Simulation summary

r2SCAN predicts that the (111) surface plane of AgAuP$_3$ in C2/m (outermost layer half a layer of Ag, subsurface P, from the bulk band edges) has an ionization energy of 4.89 eV.